Simulation summary

With PBEsol+DMFT, we obtain for Ti2BC (space group Amm2) a maximum long-time d-shell magnetic moment in the paramagnetic phase of 0.069 μ_B, a largest instantaneous d-shell magnetic moment of 1.579 μ_B and a quasiparticle mass renormalization of 1.121.
With PBEsol+DMFT, we obtain for Rb2MnI4 (space group I4/mmm) (-2.25% biaxial strain in the (001) plane) a maximum long-time d-shell magnetic moment in the paramagnetic phase of 4.850 μ_B and a largest instantaneous d-shell magnetic moment of 4.864 μ_B.
Calculations on VW2CN2 (space group C2) (at 5 GPa) with PBEsol+DMFT yield a maximum long-time d-shell magnetic moment in the paramagnetic phase of 0.118 μ_B, a largest instantaneous d-shell magnetic moment of 1.699 μ_B and a quasiparticle mass renormalization of 1.126.
With PBEsol+DMFT, we obtain for ordered Ta0.5Nb0.5As2 (space group P1) a maximum long-time d-shell magnetic moment in the paramagnetic phase of 0.000 μ_B, a largest instantaneous d-shell magnetic moment of 1.710 μ_B and a quasiparticle mass renormalization of 1.030.
Calculations on Mn2CoAl (space group F-43m) (+0.5% uniaxial strain along [001]) with PBEsol+DMFT yield a maximum long-time d-shell magnetic moment in the paramagnetic phase of 3.148 μ_B and a largest instantaneous d-shell magnetic moment of 3.408 μ_B.
With PBEsol+DMFT, we obtain for TaNiSi (space group F-43m) (-2% biaxial strain in the (001) plane) a maximum long-time d-shell magnetic moment in the paramagnetic phase of 0.046 μ_B, a largest instantaneous d-shell magnetic moment of 1.032 μ_B and a quasiparticle mass renormalization of 1.055.
With PBEsol+DMFT, we obtain for Cu2Zn3O5 (space group R3m) (on the lattice of Cd2Zn3O5) a maximum long-time d-shell magnetic moment in the paramagnetic phase of 0.967 μ_B and a largest instantaneous d-shell magnetic moment of 0.986 μ_B.
With PBEsol+DMFT, we obtain for VFeRhPt (space group Pmmm) (+0.5% uniaxial strain along [001]) a maximum long-time d-shell magnetic moment in the paramagnetic phase of 1.706 μ_B, a largest instantaneous d-shell magnetic moment of 2.372 μ_B and a quasiparticle mass renormalization of 2.781.
Calculations on γ′-Ni3Al (space group Pm-3m) (-1% uniaxial strain along [001]) with PBEsol+DMFT yield a maximum long-time d-shell magnetic moment in the paramagnetic phase of 0.156 μ_B, a largest instantaneous d-shell magnetic moment of 1.001 μ_B and a quasiparticle mass renormalization of 1.651.
Calculations on SrNiAlGe2 (space group I4mm) with PBEsol+DMFT yield a maximum long-time d-shell magnetic moment in the paramagnetic phase of 0.034 μ_B, a largest instantaneous d-shell magnetic moment of 0.963 μ_B and a quasiparticle mass renormalization of 1.075.
With PBEsol+DMFT, we obtain for Ti4Al (space group I4/m) a maximum long-time d-shell magnetic moment in the paramagnetic phase of 0.255 μ_B, a largest instantaneous d-shell magnetic moment of 1.676 μ_B and a quasiparticle mass renormalization of 1.296.
Calculations on niobium diarsenide (space group C2/m) with PBEsol+DMFT yield a maximum long-time d-shell magnetic moment in the paramagnetic phase of 0.032 μ_B, a largest instantaneous d-shell magnetic moment of 1.711 μ_B and a quasiparticle mass renormalization of 1.060.